[LAK on r2SCAN geometries] InGaZnO4 in the amorphous state, O atom (neighbours Ga at 1.89 Å (which has 4 O), Zn at 1.93 Å (4 O), In at 2.02 Å (4 O); 3.0 Å from the defect) at an O vacancy holding one H (charge 0; as H on metal; the missing O was bonded to 2 In, 1 Ga and 1 Zn; nearest metals In at 1.9 Å, In at 2.1 Å, Zn at 2.2 Å, Ga at 3.3 Å and Ga at 3.4 Å) (remark: not checked against measurements; a learned potential made the glass; it may ionize in a larger cell; this form is never the stable one in HSE06): oxygen-17 isotropic hyperfine coupling (HFC) = -40.0 MHz, smallest-magnitude ¹⁷O A-tensor principal component = -29.4 MHz, principal value of A(¹⁷O) with the second-largest magnitude = -29.6 MHz, largest-magnitude principal component of the oxygen-17 hyperfine interaction = -60.8 MHz